DFT results

orthorhombic (Pca2_1) Hf0.5Zr0.5O2(111) ferroelectric capacitor with Ru(0001) electrodes at zero bias, 6 cation planes thick, ordered alloy, hcp Ru strained to fit the film, abrupt single-domain model, polarization counted from cubic fluorite, with 1/2 N added for each outermost cation at its top interface, polarized toward the top interface, at the interface that the polarization points toward by r2SCAN+rVV10 (remark: not checked against measurements) -> areal number density of film Hf to electrode Ru contacts 15.5 per nm², d_min(Hf_film–Ru_electrode) 2.87 Å, average Hf(film)–Ru(electrode) contact distance 3.42 Å, areal number density of film Zr to electrode Ru contacts 13.3 per nm², d_min(Zr_film–Ru_electrode) 3.00 Å, average Zr(film)–Ru(electrode) contact distance 3.38 Å